First-principles data

Within LAK on r2SCAN geometries, an O atom (neighbours Ga at 1.79 Å (which has 3 O), Zn at 1.92 Å (4 O), In at 2.15 Å (5 O); 2.66 Å from the defect) at an O vacancy (charge +1; the missing O was bonded to 1 In and 2 Ga; nearest metals Ga at 1.9 Å, In at 2.2 Å, Ga at 2.6 Å, Zn at 3.2 Å and Zn at 3.3 Å) in amorphous InGaZnO4 of low density (4.75 g/cm³) (remark: not checked against measurements; a learned potential made the glass; this form is never the stable one in HSE06) is found to have an isotropic ¹⁷O hyperfine coupling of -58.7 MHz, a principal ¹⁷O hyperfine value (smallest in size) of -47.0 MHz, a principal ¹⁷O hyperfine value (middle in size) of -47.2 MHz and a principal ¹⁷O hyperfine value (largest in size) of -81.9 MHz.